First-principles data

We ran r2SCAN+rVV10 on Fd-3m LaPt2(100) on C2/c Cu6Sn5(001) and found that its interfacial work of separation is 2.46 J/m^2, its shortest distance across the interface is 2.50 Å and its work function difference (LaPt2 minus Cu6Sn5) is -1.11 eV.
When an orthorhombic Ba3P4(110)/monoclinic Ga2O3(100) stack is calculated with r2SCAN+rVV10, the interfacial work of separation is 0.71 J/m^2, the shortest distance across the interface is 2.36 Å and the interfacial dipole energy is -0.97 eV.
When YPt2 on diamond(001) is calculated with r²SCAN, the interfacial energy γ is 4.31 J/m^2.
When a cubic CoSi2(110)/orthorhombic LaRh(010) stack is calculated with r2SCAN+rVV10, the interfacial work of separation is 2.31 J/m^2, the shortest distance across the interface is 2.38 Å and the work function difference (CoSi2 minus LaRh) is 2.18 eV.
We ran r2SCAN+rVV10 with HSE06 band edges on P4mm PbTiO3(210) on P212121 BeO2H2(011) and found that its VBO (PbTiO3 relative to BeO2H2) is 1.68 eV and its CBO (PbTiO3 relative to BeO2H2) is -3.07 eV.
When a film of orthorhombic BiVO4(010) on rock-salt CdO(100) is calculated with r2SCAN+rVV10 with HSE06 band edges, the VBO (BiVO4 relative to CdO) is -1.27 eV and the CBO (BiVO4 relative to CdO) is 1.40 eV.
When PdSb2 on Si(111) is calculated with r²SCAN, the interfacial energy γ is 0.65 J/m^2.
We ran r2SCAN+rVV10 on a tetragonal AlInP2(100) [zincblende (110)]/perovskite CaSnO3(001) stack and found that its interfacial work of separation is 2.06 J/m^2, its shortest distance across the interface is 1.85 Å and its interfacial dipole energy is 1.08 eV.
When Zn0.625Mg0.375S0.5Se0.5/GaAs grown on GaAs(110) is calculated with HSE06 + spin-orbit coupling (remark: this method failed a lab check: barrier for electrons), the CBO (GaAs relative to Zn0.625Mg0.375S0.5Se0.5) is -0.139 eV.
We ran r2SCAN with HSE06 band edges on TaB2 on AlAs(110) (remark: this method failed a lab check: a barrier's change between two contacts on one III–V crystal; this method failed a lab check: a barrier's change between two nitrides or other such compounds on Si or Ge) and found that its Φ_Bn is 0.43 eV and its Φ_Bp is 1.56 eV.
When SrTiO3/La0.5Bi0.5Sc0.5Lu0.5O3 grown on BaTiO3(001) is calculated with a dielectric-dependent hybrid + spin-orbit coupling (remark: this method failed a lab check: barrier for electrons), the CBO (La0.5Bi0.5Sc0.5Lu0.5O3 relative to SrTiO3) is 1.083 eV.
When Si0.46875Ge0.53125/Si0.25Ge0.75 grown on Si0.25Ge0.75(001) is calculated with HSE06 + spin-orbit coupling, the CBO (Si0.25Ge0.75 relative to Si0.46875Ge0.53125) is 0.228 eV, the VBO (Si0.46875Ge0.53125 relative to Si0.25Ge0.75) is -0.140 eV, the theoretical energy gap of Si0.46875Ge0.53125 is 0.836 eV and the theoretical energy gap of Si0.25Ge0.75 is 0.925 eV.